Ti5Sn3 (No. 193), Sb_{Sn}, sublattice concentration 1/12
functional: HSEsol
density of states within about 0.4 eV of the Fermi level: 0.509 states/eV per atom

WMo3S2Te6 (No. 6), Nb_{Mo} (site 3 of 3), sublattice concentration 1/6
functional: rVV10
substitution energy: -0.91 eV

CuAlSTe (0 1 0) (No. 9), 15.9 Å thick film
functional: PBEsol+D3
ionization potential: 5.23 eV

Co4Ni (No. 87)
functional: MEAM (force field)
bulk modulus: 200 GPa

β-molybdenum diboride (No. 166), Pd_{Mo}, doped with 12.5% palladium
functional: PBEsol
density of states within about 0.4 eV of the Fermi level: 0.364 states/eV per atom

Hf6AlAs2 (10-10) (No. 189), 6.3 Å thick film
functional: r²SCAN
density of states within about 0.2 eV of the Fermi level: 1.047 states/eV per atom

ScAlN2 (No. 6), Ga_{Al} (site 3 of 4), sublattice concentration 1/8
functional: r2SCAN+D3(BJ)
substitution energy: 1.95 eV

Ta2Ga (No. 139)
functional: PET-OMAD-S (machine-learned potential)
volume: 16.8 Å³ per atom